Within PBE, rock-salt hafnium nitride (under biaxial strain of -2.4% in the (001) plane) (remark: without LO-TO splitting) is found to have a top zone-centre optical mode of 558 cm⁻¹.